Computed values

crystal, space group, case, theory, electronic DOS in a window of about ±0.4 eV centered on the Fermi energy [states/eV per atom]
Ni₂In₃, "P3̄m1, No. 164", "Ca-on-In substitution (Ca_In) (6-fold site), 1 of 18 replaced", GGA-PBEsol, 0.354